DFT results

Q: What does r2SCAN+rVV10//rev-vdW-DF2 give for the elementary step H2* → 2H* on Ru(10-15) in the presence of 2.4 acac* per nm² (1.69 nm² cell, acac: acetylacetonate) (remark: the same calculation in rev-vdW-DF2 missed its lab check on clean surfaces' barriers; the clean surface's cell may differ in width)?
A: The energy of the transition state less that on the clean surface, both relative to the gas is 0.09 eV.